Computed values

crystal  space group  method  remark  electron effective mass m* [m_0]
Sn$_2$Ge$_2$SeTe$_3$  Pm, monoclinic  r2SCAN+rVV10  -  0.19
MgMn$_2$Cl$_6$  C2/m, monoclinic  DFT-LDA  not the ground state  1.83
Ag2Zn2TeO6  C2/m  r2SCAN+D3(BJ)  -  0.46
ordered Ga$_{0.4}$Al$_{0.6}$N  Imm2, orthorhombic  MS2  -  0.25
ordered Cd$_{0.6}$Zn$_{0.4}$Te  I$\bar{4}$m2, tetragonal  rev-vdW-DF2  -  0.06
Mg$_3$MnSn$_2$Br$_{18}$  P$\bar{1}$, triclinic  GGA-PBEsol  doubtful: it relaxed to a cell whose proportions differ from the given one's by over 8%  2.12
Zn2GeSiAs4  I-4  WC  -  0.04
ordered Sn$_{0.5}$Ge$_{0.5}$Se$_2$  P$\bar{4}$2c, tetragonal  BEEF-vdW  -  0.18
Ba$_2$CN$_2$Br$_2$  C2/m, monoclinic  HSEsol  -  0.42
Na5HCl4  R-3m  GGA-PBEsol  -  0.40
YTaN$_2$O  Ima2, orthorhombic  MVS  -  0.43
AgAl$_4$InSe$_8$  P$\bar{4}$2m, tetragonal  r²SCAN  -  0.28
In$_2$Al$_3$P$_3$As$_2$  Imm2, orthorhombic  GGA-PBEsol  -  0.16
Ag$_2$GeSiS$_4$  Pmn2$_1$, orthorhombic  GGA-PBEsol  -  0.55
Zn$_2$HgS$_3$  P1, triclinic  r2SCAN+D3(BJ)  -  0.19
Co4Se4BrCl3  P1  SCAN+rVV10  doubtful  0.73
Cs6K4AgAuBi4  C2/m  r²SCAN  -  0.17
BaSrAg$_2$Sb$_2$Se$_6$  Pm, monoclinic  GGA-PBEsol  -  0.24
ordered Sn$_{0.5}$Si$_{2.5}$N$_4$  F$\bar{4}$3m, cubic  AM05  -  0.47
Rb2ZrCl4Br2  C2/m  HSE  doubtful  2.17
Zn2OS  I-42d  optB86b-vdW  -  0.15
Ba$_2$Sr$_2$S$_3$O  I4/mmm, tetragonal  LDA (VWN)  -  0.44
MgNiO$_3$  R$\bar{3}$, rhombohedral  rVV10  doubtful  4.69
RbNbCl$_6$  R$\bar{3}$, rhombohedral  MS0  doubtful  2.81
BeZn$_4$S$_5$  I$\bar{4}$m2, tetragonal  HSE  -  0.24
Cs$_3$RbPd$_2$H$_4$  Amm2, orthorhombic  N12  -  0.39
WMo$_2$Se$_3$Te$_3$  Cm, monoclinic  r2SCAN+D3(BJ)  doubtful  0.56
ordered MgTe$_{0.25}$S$_{0.75}$  Cm, monoclinic  LAK  -  0.30
W$_2$OsTe$_4$  P$\bar{1}$, triclinic  r²SCAN  -  0.71
MgGa2S2Se2  P1  DFT-LDA  -  0.20
Li$_4$SnPbS$_4$Se$_2$  Cm, monoclinic  LAK  -  0.81
SrPb$_2$Te$_2$Se  Immm, orthorhombic  DFT-LDA  -  0.17